We ran vdW-DF2 on Mg4ZnTe5 (R3m) and found that its ΔEf is -0.91 eV/atom.

We ran r2SCAN+D4 on C14H12O8S4 (P-1, No. 2) (uniaxial strain ∥ [001]: +1%) and found that its calculated band-gap energy is 0.91 eV.

We ran PBEsol on ordered Ba1.5Sr0.5MgSi2O7 (Cm, No. 8) (uniaxial strain ∥ [010]: +1%) and found that its volume is 14.9 Å^3/atom.

We ran PBEsol on Ru3Pt (I4/mmm) and found that its density is 15.11 g/cc, its mean nearest-neighbour distance is 2.665 Å, its unit-cell edge length a is 3.791 Å, its c lattice constant is 15.24 Å and its ⟨d⟩ from the Ru site to its 12 NNs is 2.685 Å.

We ran LDA on CuInSn2O6 (R3, No. 146) (uniaxial strain ∥ [0001]: -3%) and found that its density of states N(E) averaged over approximately EF ± 0.2 eV is 0.738 states/eV per atom.

When Y2C electride ((10-10)-plane biaxial strain: +1.5%) is calculated with PBEsol, the density of states N(E) averaged over approximately EF ± 0.2 eV is 0.925 states/eV per atom, the avg. Fermi velocity vF is 2.324 10⁵ m/s, the ΔE vs. the undeformed cell is 3.627 meV/atom and the average in-plane normal stress (+ tensile, − compressive) is 1.759 GPa.

We ran r2SCAN+D3(BJ) on ordered ZrSe1.25S0.75 (Pm, No. 6) and found that its VRH shear modulus G is 19.75 GPa, its E_VRH is 49.66 GPa and its νH is 0.258.

When NiPdAuZn3 (I4/mmm, No. 139) ((110)-plane biaxial strain: -0.75%) is calculated with HSEsol, the calculated band-gap energy is 0.00 eV.